orthorhombic YMnGaO5 (space group Pbam); r2SCAN+U; B/G ratio: 1.99; v_l: 7.51 km/s; speed of sound (transverse waves): 4.12 km/s; Debye sound velocity v_D: 4.59 km/s; Debye temp.: 616 K; amorphous limit of the lattice thermal conductivity: 1.8 W m⁻¹ K⁻¹